First-principles data

When the gas-phase dissociative ionization e⁻ + InMe2(OPh) → InMe2 + OPh⁺ + 2 e⁻ is calculated with ωB97M-V//ωB97X-D3(BJ) (remark: not checked against measurements), the thermochemical threshold at 0 K is 11.44 eV. When the reaction LaH(g) + e⁻ → La⁺(g) + H⁻(g) + e⁻ is calculated with PBE0-D3(BJ)//ωB97X-D3(BJ) (remark: not checked against measurements; an atom's spin-orbit lowering may be too small), the thermochemical threshold at 0 K is 7.52 eV. We ran CCSD(T)//ωB97X-D3(BJ) on the gas-phase dissociative ionization e⁻ + GeHF3 → GeF3⁺ + H + 2 e⁻ (remark: not checked against measurements) and found that its thermochemical threshold at 0 K is 13.75 eV. We ran PBE0-D3(BJ)//ωB97X-D3(BJ) on the gas-phase dissociative ionization e⁻ + Si(NMe2)2(OiPr) → Si(NMe2)2⁺ + OiPr + 2 e⁻ (remark: not checked against measurements) and found that its thermochemical threshold at 0 K is 10.30 eV. When the ionizing electron–AlH₂(OH) collision producing AlH₂ + OH⁺ + 2e in the gas phase is calculated with PBE0-D3(BJ)//ωB97X-D3(BJ) (remark: not checked against measurements), the thermochemical threshold at 0 K is 18.25 eV. We ran CCSD(T)//ωB97X-D3(BJ) on neutral loss of OH on electron ionization of gaseous WF₃(OH) (products: WF₃⁺ + OH + 2 e⁻) (remark: not checked against measurements; a ground state's spin is unsure) and found that its thermochemical threshold at 0 K is 13.11 eV. We ran PBE0-D3(BJ)//ωB97X-D3(BJ) on the gas-phase dissociative ionization e⁻ + GeMe2F2 → GeMe2F + F⁺ + 2 e⁻ (remark: not checked against measurements) and found that its thermochemical threshold at 0 K is 22.99 eV. When the gas-phase reaction e + IrHF → IrF + H⁺ + 2e is calculated with PBE0-D3(BJ)//ωB97X-D3(BJ) (remark: not checked against measurements; includes a large, rough spin-orbit shift; a ground state's spin is unsure), the thermochemical threshold at 0 K is 16.50 eV. When the gas-phase dissociative electron attachment e⁻ + Ge(allyl)Cl3 → GeCl3⁻ + allyl is calculated with PBE0-D3(BJ)//ωB97X-D3(BJ) (remark: not checked against measurements), the thermochemical threshold at 0 K is -1.20 eV. We ran PBE0-D3(BJ)//ωB97X-D3(BJ) on dissociative electron attachment to gas-phase SiF₂(NiPr₂) forming NiPr₂⁻ and SiF₂ (remark: not checked against measurements) and found that its thermochemical threshold at 0 K is 1.44 eV. We ran B2GP-PLYP-D3(BJ)//ωB97X-D3(BJ) on the gas-phase dissociative electron attachment e⁻ + MoO2EtCl → MoO2Et⁻ (rearranged) + Cl (remark: not checked against measurements) and found that its thermochemical threshold at 0 K is 1.76 eV. We ran ωB97M-V//ωB97X-D3(BJ) on the loss of F⁻ from SiHF₂ on gas-phase electron attachment to leave neutral SiHF (remark: not checked against measurements) and found that its thermochemical threshold at 0 K is 1.71 eV. We ran PBE0-D3(BJ)//ωB97X-D3(BJ) on the gas-phase ion-pair formation e⁻ + 4-NCC6H4NH2 → C6H6N⁺ (SMILES Nc1cc[c]cc1) + CN⁻ + e⁻ (parent molecule: 4-aminobenzonitrile) (remark: not checked against measurements) and found that its thermochemical threshold at 0 K is 9.69 eV. We ran PBE0-D3(BJ)//ωB97X-D3(BJ) on the gas-phase ion-pair formation e⁻ + AuCl(PMe3) → Au(PMe3)⁺ + Cl⁻ + e⁻ (remark: not checked against measurements) and found that its thermochemical threshold at 0 K is 6.69 eV. We ran ωB97M-V//ωB97X-D3(BJ) on the gas-phase DEA channel Cr(CO)₅ + e⁻ → Cr(CO)₄⁻ + CO (remark: not checked against measurements) and found that its thermochemical threshold at 0 K is 0.03 eV. We ran r2SCAN-D4//ωB97X-D3(BJ) on the dissociative attachment process e + CH₂FCH=CH₂ → H⁻ + CH₂FCCH₂ in the gas phase (parent molecule: 3-fluoropropene) (remark: not checked against measurements) and found that its thermochemical threshold at 0 K is 3.71 eV. We ran PBE0-D3(BJ)//ωB97X-D3(BJ) on the gas-phase dissociative ionization e⁻ + Si(CH2tBu)(OMe)3 → Si(OMe)3 + CH2tBu⁺ (rearranged) + 2 e⁻ (remark: not checked against measurements) and found that its thermochemical threshold at 0 K is 10.27 eV. We ran ωB97M-V//ωB97X-D3(BJ) on the gas-phase dissociative electron attachment e⁻ + Mo(C4H6) → Mo⁻ + 1,3-C4H6 (ligand: butadiene) (remark: not checked against measurements; a ground state's spin is unsure) and found that its thermochemical threshold at 0 K is 0.54 eV. We ran r2SCAN-D4//ωB97X-D3(BJ) on the electron-impact fragmentation of IrO₂ gas into the cation IrO⁺ and the atomic anion O⁻ (remark: not checked against measurements; includes a large, rough spin-orbit shift) and found that its thermochemical threshold at 0 K is 13.43 eV. When the ionizing electron–Fe(CO)₄(PH₃) collision producing Fe(CO)₄ + PH₃⁺ + 2e in the gas phase is calculated with r2SCAN-D4//ωB97X-D3(BJ) (remark: not checked against measurements; the double hybrid and the other functionals disagree; a ground state's spin is unsure), the thermochemical threshold at 0 K is 11.21 eV. When the gas-phase dissociative electron attachment e⁻ + Mo(NtBu)2(OH) → Mo(NtBu)(OH)⁻ + NtBu is calculated with B2GP-PLYP-D3(BJ)//ωB97X-D3(BJ) (remark: not checked against measurements; spin-contaminated), the thermochemical threshold at 0 K is 3.98 eV. We ran B2GP-PLYP-D3(BJ)//ωB97X-D3(BJ) on F atom elimination from SiHFI₂ upon gas-phase electron capture to leave the SiHI₂⁻ anion (remark: not checked against measurements) and found that its thermochemical threshold at 0 K is 3.54 eV. When the loss of H⁻ from HNiPr₂ on gas-phase electron attachment to leave neutral (CH₃)₂CHNHC(CH₃)₂ (parent molecule: diisopropylamine) is calculated with CCSD(T)//ωB97X-D3(BJ) (remark: not checked against measurements), the thermochemical threshold at 0 K is 3.11 eV. When the electron-impact fragmentation of RuF₃Cl gas into the cation RuF₂Cl⁺ and the atomic anion F⁻ is calculated with CCSD(T)//ωB97X-D3(BJ) (remark: not checked against measurements; some of this molecule's thresholds have a large triples correction; a ground state's spin is unsure), the thermochemical threshold at 0 K is 10.09 eV. We ran r2SCAN-D4//ωB97X-D3(BJ) on the gas-phase dissociative ionization e⁻ + MoF5(SMe) → MoF5⁺ + SMe + 2 e⁻ (remark: not checked against measurements) and found that its thermochemical threshold at 0 K is 11.41 eV. We ran CCSD(T)//ωB97X-D3(BJ) on the gas-phase reaction e + AsH(OH) → As(OH) + H⁺ + 2e (remark: not checked against measurements) and found that its thermochemical threshold at 0 K is 16.40 eV. We ran r2SCAN-D4//ωB97X-D3(BJ) on the gas-phase dissociative ionization e⁻ + SiMe2Cl → SiMeCl⁺ + CH3 + 2 e⁻ (remark: not checked against measurements) and found that its thermochemical threshold at 0 K is 10.80 eV. We ran ωB97M-V//ωB97X-D3(BJ) on F atom elimination from WFCl₄ upon gas-phase electron capture to leave the WCl₄⁻ anion (remark: not checked against measurements) and found that its thermochemical threshold at 0 K is 1.94 eV. When the electron-impact fragmentation of YOBr gas into the cation YBr⁺ and the atomic anion O⁻ is calculated with r2SCAN-D4//ωB97X-D3(BJ) (remark: not checked against measurements), the thermochemical threshold at 0 K is 11.87 eV. When the gas-phase dissociative ionization e⁻ + ReCl2 → ReCl + Cl⁺ + 2 e⁻ is calculated with CCSD(T)//ωB97X-D3(BJ) (remark: not checked against measurements; a ground state's spin is unsure), the thermochemical threshold at 0 K is 17.32 eV. When the gas-phase dissociative electron attachment e⁻ + HfCpF3 → HfF3 + Cp⁻ is calculated with ωB97M-V//ωB97X-D3(BJ) (remark: not checked against measurements), the thermochemical threshold at 0 K is 2.65 eV. We ran ωB97M-V//ωB97X-D3(BJ) on the gas-phase dissociative electron attachment e⁻ + ZnEt(OH) → Zn(OH)⁻ + C2H5 (remark: not checked against measurements) and found that its thermochemical threshold at 0 K is 1.42 eV.